* Mo(CO)6 adsorbed on Si-terminated Mo3Si(110): detailed balance with unit sticking on r²SCAN+rVV10//rev-vdW-DF2 (remark: the same calculation in rev-vdW-DF2 missed its lab check on binding energies) log₁₀ of the desorption rate coefficient in s⁻¹ at 200 °C 11.7, log₁₀ of the desorption rate coefficient in s⁻¹ at 300 °C 12.5, log₁₀ of the desorption rate coefficient in s⁻¹ at 400 °C 13.0
* hydroxylated monoclinic ZrO2(-111), with 4.5 bridging OH per nm², HfCl4 adsorbed on a full inhibitor layer of butanethiol (bound by BuSH + OH* → C4H9S* + H2O; 3.0 per nm²), 1.33 nm² cell: HSE06-D3(BJ)//r²SCAN+rVV10 (remark: not checked against measurements) molecular adsorption energy, E(surface + molecule) − E(surface) − E(molecule) -2.98 eV
* La-doped In2O3 (Ia-3, 9.5×10²⁰ cm⁻³, 3.12% of In sites substituted), charge-neutral periodic doping, site bonded to 6 oxygen atoms, cell fixed to the undoped r2SCAN lattice, dopant site symmetry 2, no spin-orbit interaction: TASK on r²SCAN geometries (remark: not checked against measurements; another form is close in energy, and other methods may prefer it) theoretical minimum filled-to-empty band gap E_gap of the doped material across the Brillouin-zone sampling points 2.771 eV
* ordered Hf0.5Zr0.5O2 in Pc, monoclinic, pair made of an aluminum substitutional on zirconium and an oxygen-site vacancy, ordered phase of the alloy, minimum-energy defect configuration at each q: HSE06 (remark: not checked against measurements) relaxation volume ΔV_rel of the 0 charge state -7.1 Å³
* anatase TiO2:La,H (1 La replacing Ti, 1 interstitial H, 8-formula-unit cell), most stable of the configurations tested, unstressed: r²SCAN+rVV10 (remark: this method missed its lab check; the rutile cell is partly reconstructed; these methods wrongly put other TiO2 phases below rutile) relative energy (rutile = 0) -33.6 meV per formula unit
* reactant-side complex on the gas-phase pathway from WCl5 + Si(OH)(CH3)(OSiH3)2 to W(OSi(CH3)(OSiH3)2)Cl4 + HCl, doublet; second reactant: a molecular model of a silanol beside a methyl; surface modeled: a low-k organosilicate: PBE0-D3(BJ)//ωB97X-D3(BJ) (remark: not checked against measurements; strong spin-orbit coupling is left out) enthalpy relative to the separated reactants at 298 K -84.5 kJ mol⁻¹
* gaseous CH3N(CH3)CCH: PBE0-D3(BJ) shortest carbon-hydrogen distance 1.060 Å, r_max(C–H) 1.10 Å, C-C distance 1.20 Å, shortest carbon-nitrogen distance 1.340 Å, r_max(C–N) 1.45 Å
* gas-phase negative ion formation via e⁻ + Ta(CF3)F4 → Ta(CF3)F3 + F⁻: B2GP-PLYP-D3(BJ)//ωB97X-D3(BJ) (remark: not checked against measurements) thermodynamic energy threshold E_thr at 0 K 2.63 eV